- reaction Al(CH3CH(CH2)CH3)2(CH3)* → Al(CH3CH(CH2)CH3)2* + CH3* on Al-terminated Al3Ti(110): harmonic transition-state theory on optB88-vdW//rev-vdW-DF2 (remark: the same calculation in rev-vdW-DF2 missed its lab check on barriers; no saddle, as the path falls straight to the products; further bonds break past the saddle) log10(k_f/s⁻¹) at 200 °C 12.4, log10(k_f/s⁻¹) at 300 °C 12.4, log10(k_f/s⁻¹) at 400 °C 12.4, log10(k_rev/s⁻¹) at 300 °C, per site at unit coverages 8.5, log₁₀ of the surface reaction probability per collision from the gas phase at 300 °C 0.0